Computed values

At the r2SCAN+rVV10 level, SrF₂(110) [Fm3̄m] grown on HfZrO₄(101) [P1̄] [baddeleyite (-101)] shows a work of separation of 1.15 J/m2, a shortest film–substrate distance of 2.10 Å and an interface dipole of -2.15 eV. At the r2SCAN+rVV10 level, Mo₃Te₄(101̄1) [R3̄] grown on Au(111) [Fm3̄m], fit 2 shows a work of separation of 1.07 J/m2, a shortest film–substrate distance of 2.70 Å and a work function of the film minus that of the substrate of -0.284 eV. According to r2SCAN+rVV10, Zr₅Al₃C(101̄0) [P6₃/mcm] grown on GaP(100) [F4̄3m] (remark: this method failed a lab check: work of separation) has a work of separation of 2.23 J/m2. At the r2SCAN+rVV10 level, Bi₃Se₄(0001) [R3̄m] grown on TeO₂(101) [P4₁2₁2] (remark: this method failed a lab check: work of separation) shows a work of separation of 0.214 J/m2. According to r2SCAN+rVV10, TiN(100) [Fm3̄m] grown on Cu₂SnS₃(010) [Cc] (remark: this method failed a lab check: work of separation) has a work of separation of 1.20 J/m2. At the r2SCAN+rVV10 level, Fm-3m Na2S(111) on Fd-3m Ge(110), fit 2 shows a work of separation of 0.272 J/m2, a shortest film–substrate distance of 2.90 Å and an interface dipole of -1.13 eV. At the r2SCAN+rVV10 level, YTaO₄(111̄) [P2/c] grown on HfO₂(111̄) [P2₁/c] shows a work of separation of 2.12 J/m2, a shortest film–substrate distance of 1.93 Å and an interface dipole of -0.111 eV. At the r2SCAN+rVV10 with HSE06 band edges level, F-43m GaN(111)A on Pmn21 Cu2HgSiSe4(110) shows a valence band offset of the film with respect to the substrate of -1.16 eV and a conduction band offset of the film with respect to the substrate of 0.808 eV. At the r2SCAN+rVV10 level, Fm-3m Al(100) on I4/mmm Sr2ZnN2(001), fit 2 (remark: this method failed a lab check: work of separation) shows a work of separation of 1.48 J/m2. At the r2SCAN+rVV10 level, CuAl₂(211) [I4/mcm] grown on Y₂GeO₅(201̄) [C2/c] (remark: this method failed a lab check: work of separation) shows a work of separation of 1.19 J/m2. According to r2SCAN+rVV10, Cd₂GeAs₄(001) [Pnma] grown on Sr₃GeO(010) [Pnma] has a shortest film–substrate distance of 2.18 Å and an interface dipole of 2.10 eV. At the r²SCAN level, intermetallic FeGa₄ (Im3̄m) shows a magnetic moment of 0.37 μB/atom. According to r2SCAN+rVV10, VTc(110) [Pm3̄m] grown on Ti₂AlC(0001) [P6₃/mmc] has a work of separation of 5.27 J/m2, a shortest film–substrate distance of 2.59 Å and a work function of the film minus that of the substrate of -0.0195 eV. At the r2SCAN+rVV10 with HSE06 band edges level, SrS(100) [Fm3̄m] covered by AcOBr(001) [P4/nmm] shows a valence band offset of the film with respect to the substrate of -1.78 eV and a conduction band offset of the film with respect to the substrate of -0.0180 eV. At the r2SCAN+rVV10 with HSE06 band edges level, P6/mmm NbAu2(10-10) on Cmcm Al2TiO5(010) (remark: this method failed a lab check: a barrier's change between two metals on one substrate) shows an n-type Schottky barrier height of 0.567 eV and a p-type Schottky barrier height of 4.15 eV. At the r²SCAN level, TcSi₃/a-HfO₂ (remark: a learned potential made the glass; this method failed a lab check: effective work function on HfO₂) shows an effective work function of the metal on the dielectric of 3.87 eV. At the r²SCAN level, Al₃W/a-Al₂O₃ (remark: a learned potential made the glass; this method failed a lab check: effective work function on HfO₂) shows an effective work function of the metal on the dielectric of 3.81 eV. According to r2SCAN+rVV10 with HSE06 band edges, Ba₂ZnBi₂(010) [Ibam] covered by HfO₂(001) [P4₂/nmc] has a valence band offset of the film with respect to the substrate of -4.89 eV and a conduction band offset of the film with respect to the substrate of 1.38 eV. According to r2SCAN+rVV10, Zr(0001) [P6₃/mmc] grown on WC(112̄0) [P6̄m2] has a work of separation of 4.96 J/m2, a shortest film–substrate distance of 2.12 Å and a work function of the film minus that of the substrate of -0.469 eV. At the r2SCAN+rVV10 level, Ba₂MgWO₆(111) [Fm3̄m] grown on SnO₂(101) [P4₂/mnm], fit 2 shows a work of separation of 1.30 J/m2, a shortest film–substrate distance of 2.01 Å and an interface dipole of -2.45 eV. At the r2SCAN+rVV10 with HSE06 band edges level, Immm Li2PdO2(011) on P63/mmc MoSe2(0001) shows a valence band offset of the film with respect to the substrate of -0.178 eV and a conduction band offset of the film with respect to the substrate of 1.67 eV. According to r²SCAN, the yttrium hafnium nitride Y₃HfN₄ (Cmmm) has a negative of the reaction energy with solid Cu of 0.00 eV per Cu atom and a weight gain in the first step of copper uptake of 0.0 %. At the HSE level, the indium gallium aluminum oxide InGaAl₂O₆ (C2/c) shows a calculated smallest direct gap of 3.54 eV. At the r2SCAN+rVV10 level, MoSi₂(001) [I4/mmm] grown on InNbO₄(010) [P2/c] (remark: this method failed a lab check: work of separation) shows a work of separation of 1.99 J/m2.